With rev-vdW-DF2, we obtain for arsenic replacing one tantalum atom 3.3 Å below the nitrogen-terminated (10-11) face of ε-phase TaN (remark: this method missed its lab check on pure metals) a ΔE_sub (As from AsH3(g) − 3/2 H2(g), Ta to Ta(s)) of 3.53 eV.
Calculations on the H_Co defect 0.9 Å beneath the Co/Si-terminated (100) surface of CoSi (H sits at the side of the vacancy, whose formation is included) with BEEF-vdW on rescaled rev-vdW-DF2 geometries (remark: the same calculation in rev-vdW-DF2 missed its lab check on pure metals; the clean slab may be magnetic) yield a H-for-Co substitution energy vs. ½ H2(g) and ferromagnetic bulk Co of 1.27 eV.
Calculations on one niobium atom incorporated substitutionally on the silicon sublattice of TiSi2 (C54 phase) 4.6 Å below the Si/Ti-terminated (131) surface (axes a < b < c) with RPBE on rescaled rev-vdW-DF2 geometries (remark: the same calculation in rev-vdW-DF2 missed its lab check on pure metals) yield a Nb_Si defect formation energy with chemical potentials from solid Nb and solid Si of 1.42 eV.
Calculations on one Zr atom filling a monovacancy 4.6 Å beneath the Ta(110) surface with RPBE on rescaled rev-vdW-DF2 geometries (remark: the same calculation in rev-vdW-DF2 missed its lab check on pure metals) yield a Zr_Ta defect formation energy with chemical potentials from solid Zr and solid Ta of 0.51 eV.